Computed values

* hydroxylated β-Ga2O3(010), with 5.8 terminal OH and 5.8 bridging OH per nm², surface Ga atom (bonded to 5 O, and to O of the adsorbate; 1.8 Å below the adsorbate-free surface's top heavy atom) beside intact adsorbed HCOOH, coverage 0.73 per nm²: r2SCAN on r2SCAN+rVV10 geometries (remark: partly dissociated, with a bond stretched by over 18%; at best metastable, as a reacted form is lower) Bader charge on Ga in the ground state 2.00 e, atoms-in-molecules (AIM) charge on Ga with the core vacancy present and its charge counted 2.41 e
* zinc-blende gallium(III) antimonide (F-43m), point defect V_Sb, charge -1, atom: Ga with 3 Sb at 2.71 to 2.96 Å and 1 Ga at 2.84 Å, 2.1 Å from the defect: r2SCAN (remark: metastable, as the same atoms form a lower defect) ground-state Bader charge of Ga 0.26 e, Δq_Bader(Ga) relative to the pristine bulk -0.05 e
* clean wz-ZnO(10-10) surface, Ga atom (in C2H6Ga; bonded to 2 C, and to 2 O of the surface) of the adsorbed product of the step GaMe3 → GaMe2* + Me*, areal coverage of 0.75 per square nanometer: r2SCAN on r2SCAN+rVV10 geometries (remark: the product may have lower forms) Bader charge on Ga in the ground state 1.48 e, atoms-in-molecules (AIM) charge on Ga with the core vacancy present and its charge counted 1.78 e, adsorbate's uptake of Bader electrons in response to core ionisation (overstates the charge transfer) 0.28
* bare GaAs(110), surface Ga atom (bonded to 3 As, and to N of the adsorbate; 0.2 Å below the adsorbate-free surface's top heavy atom; one of 2 alike) beside intact adsorbed Sn(NMe2)4, coverage 0.74 per nm²: r2SCAN on r2SCAN+rVV10 geometries (remark: partly dissociated, with a bond stretched by over 18%) Bader charge on Ga in the ground state 0.91 e, atoms-in-molecules (AIM) charge on Ga with the core vacancy present and its charge counted 0.90 e, spread of the Ga 2p3/2 initial-state shifts across like atoms (highest minus lowest) 0.14 eV
* zinc-blende gallium(III) phosphide, point defect Te_P, defect charge of +1: r2SCAN ⟨q_Bader⟩ over 4 Ga atoms at 2.6 Å from the defect centre 0.76 e, ⟨q_Bader⟩ over 11 P atoms at 3.9 Å from the defect centre -0.79 e
* a-InGaZnO₄ with OH coverage of 6.9 nm⁻², surface Ga atom (bonded to 3 O, and to N of the adsorbate; 1.1 Å below the adsorbate-free surface's top heavy atom) beside intact adsorbed SiH2(NEt2)2, areal coverage of 0.43 per square nanometer: r2SCAN on r2SCAN+rVV10 geometries (remark: one small patch, and a learned potential made the glass; the surface is metastable, as it has a lower form; at best metastable, as a reacted form is lower; a bond of the surface opens) Bader charge on Ga in the ground state 1.84 e, atoms-in-molecules (AIM) charge on Ga with the core vacancy present and its charge counted 2.21 e
* CuAu-I ordered InGaAs₂ (P-4m2), Sn_In-V_Ga complex, alternating In and Ga (001) planes (real alloy largely random), charge state -2: r2SCAN QTAIM charge of a single Ga atom 3.5 Å away from the defect centre 0.64 e, QTAIM charge of a single In atom 3.6 Å away from the defect centre 0.67 e, QTAIM charge of a single As atom 4.0 Å away from the defect centre -0.55 e, QTAIM charge of a single As atom 4.5 Å away from the defect centre -0.69 e, ⟨q_Bader⟩ over 2 In atoms at 4.5 Å from the defect centre 0.67 e, ⟨q_Bader⟩ over 2 In atoms at 5.4 Å from the defect centre 0.67 e
* monoclinic zirconium oxide, F_O-Ga_Zr complex, charge 0, on the O site with 3 Zr at 2.05 to 2.16 Å, atom: Ga with 5 O at 1.91 to 2.06 Å and 1 F at 2.32 Å, part of the defect: r2SCAN ground-state Bader charge of Ga 1.99 e
* bare anatase-phase TiO₂ (101) substrate, Ga atom (bonded to 3 C, and to O of the surface) of intact adsorbed GaMe3, areal coverage of 0.86 per square nanometer: r2SCAN on r2SCAN+rVV10 geometries Bader charge on Ga in the ground state 1.35 e, atoms-in-molecules (AIM) charge on Ga with the core vacancy present and its charge counted 1.64 e, adsorbate's uptake of Bader electrons in response to core ionisation (overstates the charge transfer) 0.17
* interstitially incorporated Ga in amorphous Ta₂O₅, total cell charge +1, mean over cells of the lowest-energy site: r2SCAN (remark: a learned potential made the glass) Bader charge on the Ga atom 0.94 e, total magnetisation 0.0 Bohr magnetons
* magnesia (MgO) (Fm-3m), Ga_Mg-V_O complex, charge -1, atom: Ga with 5 O at 2.31 to 2.49 Å and 8 Mg at 2.86 to 2.98 Å, part of the defect: r2SCAN (remark: leaves out electrons in basins with no nucleus) ground-state Bader charge of Ga 0.13 e
* copper (Cu) (Fm-3m), cleavage along a (100) plane doped with Ga at Cu sites, 1 Ga per 4 primitive in-plane unit cells (planar density 3.92 × 10¹⁴ cm⁻²), electrically neutral cell, cleaved between layers initially 1.79 Å apart, Ga on the relaxed fracture surface: r2SCAN Bader charge on Ga 0.17 e, closest Ga-Cu contact 2.529 Å, height of gallium relative to the outermost substrate atom 0.10 Å
* tungsten monocarbide (WC) (P-6m2), point defect Ga_W: r2SCAN Bader charge on Ga 1.08 e, local magnetic moment on Ga 0 Bohr magnetons, relaxation volume ΔV_rel 0.8 Å3, closest Ga-C contact 2.29 Å, closest Ga-W contact 2.80 Å
* substitutional Ga on the Ta site in amorphous Ir₄₅Ta₅₅, avg. over sites: r2SCAN (remark: a learned potential made the glass) Bader charge on the Ga atom -0.05 e, volume assigned to gallium by Bader partitioning of the charge density 13.2 Å3, magnetic moment of Ga 0 Bohr magnetons, nearest-neighbour distance from Ga 2.58 Å